MgHg2Se3 (space group P63mc, No. 186) by rSCAN => volume 28.5 Å³ per atom
CdNiC2O6 (space group R-3, No. 148) by r²SCAN => volume 10.1 Å³ per atom
MgAl4As4Se (space group R3m, No. 160) by HSE => volume 23.6 Å³ per atom
ZrTaTi2 (space group Fm-3m, No. 225) by GGA-PBEsol => volume 17.9 Å³ per atom